When the etch step (*O)SiF3 + F(g) → *O• + SiF4(g) (F• breaking the last Si-O back bond, from the Si side; once the site has reacted with 1 HF) on amorphous SiO2 with 4.1 F per nm² (at a site where one Si atom starts bonded to F at 1.56, F at 1.56, F at 1.57, O at 1.60 Å, 1.45 nm² cell) is calculated with HSE06-D3(BJ)//r²SCAN+rVV10 with a CCSD(T) cluster correction (remark: not checked against measurements; one patch of a glass that a learned potential made; one site of one small amorphous model; the surface is metastable, as it has a lower form), the E_ads of the reactant prior to reaction (more negative = stronger binding) is 0.17 eV, the overall reaction energy, separated reactants to separated products is -0.49 eV, the energy of the adsorbed product state with respect to the separated reactants is -0.74 eV and the energy change on desorption of the gaseous product is 0.25 eV. We ran r²SCAN+rVV10 on the ligand transfer O* + CH3COCl → O-CO(CH3)* + Cl*, which hands Cl to a top Zn atom (originally bonded to 3 O) on clean w-ZnO(10-10) (periodic surface cell, 1.34 nm² in area) (remark: not checked against measurements) and found that its E_ads of the reactant prior to reaction (more negative = stronger binding) is -1.02 eV, its reaction energy relative to the separated reactants is -2.97 eV and its E_rxn at the lowest-energy site found, separated reactants → product is -3.07 eV. We ran DD-r²SCAN on H in an interstitial position in cubic Sc2O3 (total magnetic moment 1 μB for q = 0 and 0 μB for q = -1) (remark: one charge is never the lowest (negative U); such barriers missed their lab check, and real ones can be far lower) and found that its ΔEb for electron capture, q = 0 (classical, from potential energy curves along the configuration coordinate) is 0.79 eV, its nonradiative electron capture barrier in the Marcus approximation, charge state 0 before capture is 0.81 eV and its ΔEb for h⁺ capture (Marcus), initial charge state -1 is 0.19 eV. We ran rev-vdW-DF2 on subsurface interstitial P under the N-terminated ε-TaN(10-11) surface (1.2 P atoms/nm², most stable site 2.15 to 4.3 Å deep) (remark: a host atom moved far off its site) and found that its smallest of the three phosphorus vibration frequencies in the rigid-lattice approximation is 231 cm-1, its frequency ν of the second stiffest of the three localized P modes with the host held fixed is 406 cm-1 and its P vibrational frequency (highest of three modes, frozen lattice) is 530 cm-1. We ran DFT (r2SCAN) on the complex formed by a La-for-Hf substitution and a F-for-O substitution in ZrHfO4 in Pc, No. 7 (polar orthorhombic phase, alternating Hf/Zr (001) layers, charge state -2, O site coordinated by 2 Zr (2.04–2.16 Å) and 1 Hf (2.13 Å)) (remark: such values missed their lab check, which had only other elements) and found that its initial-state Zr 3d core-level binding energy shift relative to the pristine crystal for an atom 2.7 Å from the defect center is -0.13 eV, its initial-state Zr 3d core-level binding energy shift relative to the pristine crystal for an atom 2.8 Å from the defect center is -1.04 eV, its initial-state Zr 3d core-level binding energy shift relative to the pristine crystal for an atom 4.4 Å from the defect center is -0.49 eV, its initial-state Hf 4f core-level binding energy shift relative to the pristine crystal for an atom 5.3 Å from the defect center is -0.70 eV and its initial-state Zr 3d core-level binding energy shift relative to the pristine crystal for an atom 5.6 Å from the defect center is -0.61 eV. When Ru(C2H5)Cp(CO)2 adsorbed on Ru(0001) precovered with 7.5 O per nm² (slab area 1.59 × 10⁻¹⁴ cm² per cell) is calculated with r²SCAN+rVV10//rev-vdW-DF2 (remark: the same calculation in rev-vdW-DF2 missed its lab check on clean surfaces; an adsorbed state may be short-lived), the E_ads (negative if bound) is -2.54 eV and the adsorption energy penalty vs. the clean surface (positive = weaker binding) is 0.77 eV. When the gas-phase abstraction Mo((CH3)3CN)2Cl2 + CH3 → Mo((CH3)3CN)2Cl + CH3Cl is calculated with PW6B95-D3(BJ)//ωB97X-D3(BJ) (remark: the same calculation in ωB97M-V missed its lab check on activation energies), the ΔH‡(298 K) relative to separated reactants on the doublet surface is 72.1 kJ mol⁻¹. When a single W adatom on one pseudomorphic layer of Ru grown on Mo(110) is calculated with RPBE (remark: the same calculation in r2SCAN+rVV10 missed its lab check on metal adatoms; probably depends on the cell's size; the added element's arrangement is assumed), the adatom binding energy relative to the free atom (negative = bound) is -6.371 eV.